formula  space group  case  functional  net magnetic moment μ [Bohr magnetons per atom]
Mn2La  Fd-3m  same cell size and shape as LaAl2  HSE06  2.52
Mn2Rh3As  P-3m1  -  TM  1.65
C26H12Br4FeO2S12  C2/c  +1% biaxial strain in the (001) plane  rVV10  0.09
Co4EuP3  P4/mmm  -  PBEsol+SOC  0.85